Calculated properties

- BaAlGaO4 (P6_3): DFT-PBEsol (remark: doubtful: the cell and its end members may not have kept one structure) ΔE_mix vs. P6322 BaAl2O4 and P6322 BaGa2O4 2.552 meV atom⁻¹